MACE-MPA-0 (machine-learned potential) run on CoNi3 (R-3m) finished: softest optical mode frequency at q = 0 (negative if unstable) = 106.2 1/cm
MACE-MPA-0 (machine-learned potential) run on Na2MoOBr5 (I4mm) (remark: not the ground state) finished: softest optical mode frequency at q = 0 (negative if unstable) = -70.16 1/cm